Computed values

rhombohedral Hf2NbMn3 (R-3m, #166) by MACE-MPA-0 (machine-learned potential) -> incompressibility 171 GPa